Calculated properties

Ir(111) slab with a p(2×2) array of O adatoms in threefold fcc positions (¼ monolayer), surface Ir atom (bonded to 9 Ir, and to I of the adsorbate; 1.2 Å below the adsorbate-free surface's top heavy atom; one of 3 alike) beside intact adsorbed HfI4, surface coverage 0.98 nm⁻² by PBEsol ΔSCF on r2SCAN+rVV10 geometries (remark: its lab check passed, but had no case like this; partly dissociated, with a bond stretched by over 18%; at best metastable, as a reacted form is lower; a bond of the surface opens) -> EB(Ir 4f7/2) (EF = 0, calibrated to one experimental line) 60.38 eV, Ir 4f7/2 chemical shift referenced to the substrate's own Ir 4f7/2 line -0.43 eV